Calculated properties

* h-BN (P63/mmc), Si on B's site, at the measured lattice, charge 0, spin 1/2, about C3v symmetry, nucleus: B with 3 N at 1.45 Å, 4.05 Å from the atom with the most spin, mean of 3 alike: hybrid DFT (HSE06) (remark: in a test radical the isotropic part was over 25% off the all-electron value) isotropic ¹¹B hyperfine coupling constant -0.10 MHz, axial part b of the boron-11 hyperfine tensor (where A∥ = a + 2b) 0.46 MHz